First-principles data

HfZrSiGeTe8, 2D slab | r²SCAN | calculated bandgap 1.0 eV